DFT results

amorphous In-Zn-O with In:Zn = 5:1, In atom (bonded to 5 O; to 6 O without the defect; 2.71 Å from the defect) at an O vacancy with one H 3.7 Å away (charge -1; as H on metal; the missing O was bonded to 3 In; the metals nearest to the vacant site are In at 1.9 Å, In at 2.0 Å, In at 2.4 Å, In at 2.7 Å and Zn at 4.0 Å) / HSE06 on r2SCAN geometries (remark: such values missed their lab check, which had only other elements; a learned potential made the glass; the structure isn't a minimum in HSE06; it may ionize in a larger cell; metals trap two of the electrons, and in HSE06 such forms are almost never as stable as charge +1) / C_Q(¹¹⁵In) 247 MHz
a-InGaZnO (In:Ga:Zn = 2:3:1), O atom (neighbours Ga at 1.89 Å (which has 4 O), Ga at 1.97 Å (4 O), In at 2.20 Å (5 O); 1.97 Å from the defect) at an O vacancy (charge +2; the missing O was bonded to 1 In and 2 Ga; nearest metals Ga at 2.0 Å, In at 2.0 Å, Ga at 3.0 Å, Ga at 3.1 Å and Ga at 3.5 Å), convolved with a 1 eV broadening function, energies calibrated on the observed peak of ZnO / r2SCAN with a full core hole (remark: not checked against measurements; a learned potential made the glass) / oxygen K-edge photoabsorption cross section at peak 1 of 4 1.22 Mb / maximum cross-section σ_max of O K-edge absorption peak 2 of 4 0.70 Mb / σ_abs at the 3rd of 4 O K-edge peaks 0.56 Mb / maximum cross-section of the 4th of 4 peaks in the O K-edge absorption spectrum 0.47 Mb
Sb_Se point defect in suspended monolayer 1T-SnSe2 / rev-vdW-DF2 / favored charge state with the Fermi energy at the gap centre 1 e
4H-SiC (P63mc), As on Si's site next to Mg on Si's site, 4H polytype, charge 0, spin 1/2, on the quasi-cubic site of Si and the quasi-cubic site of Si, about C1 symmetry, nucleus: Si with 4 C at 1.85 to 1.89 Å, 1.85 Å from the atom with the most spin, the lower in isotropic coupling's size of 2 such / r2SCAN on HSE06 geometries (remark: the isotropic part lacks core polarization) / ²⁹Si a_iso 27.1 MHz / anisotropic ²⁹Si hyperfine constant b (A∥ = a + 2b) 0.67 MHz
Ge DB with Ge_2O backbonding near the GeO2/Ge(001) interface, 0.9 Å into the Ge from interface 1, total charge 0, reaction: among the atoms of Ge-H + HCl, a step that breaks Ge-H and O-H and forms Ge-Cl and H-H / r2SCAN+rVV10 (remark: one path at one site in one model; the products have a lower arrangement; not checked against measurements) / reaction energy 0.99 eV
interstitial O in non-crystalline In-Ga oxide of metal ratio In:Ga = 2:1, where the defect of charge 0 is a peroxide species, first O coordinated to Ga at 2.07 Å and In at 2.31 and 2.55 Å, second to In at 2.14 and 2.19 Å / r²SCAN (remark: a learned potential made the glass; not checked against measurements, and a related check on crystals missed; a single hole may be bound too weakly; one site in one model) / trap depth E_c − E_t (-/0) 0.53 eV / acceptor ionization energy (-/0) 0.91 eV
HfZrO4 (HZO) (Pc, No. 7), Ag replacing Hf, polar orthorhombic phase, Hf and Zr in alternate (001) planes, charge 0, spin 1/2, about C1 symmetry, nucleus: Hf with 8 O at 2.04 to 2.69 Å, 2.69 Å from the atom with the most spin / HSE06 / site spin magnetisation (Voronoi-cell integration) -0.009 electrons / local p-channel spin population (PAW-sphere projection) -0.001 electrons / d-orbital spin population in the atom's PAW sphere -0.008 electrons
beta-Ga2O3 (C2/m), Mg on Ga's site next to interstitial Ga, charge +1, spin 1/2, on the Ga site with 6 O at a mean 2.00 Å, about C1 symmetry, nucleus: O with 2 Ga at 1.82 Å and 1 Mg at 2.05 Å, 2.92 Å from the atom with the most spin / HSE06 (remark: this charge is never the stable one) / ¹⁷O HFC principal value A_ii (lowest in magnitude) -63.9 MHz / ¹⁷O HFC principal value A_ii (second largest in magnitude) -64.3 MHz / ¹⁷O HFC principal value A_ii (greatest in magnitude) -107 MHz / A_iso^core(¹⁷O) 10.7 MHz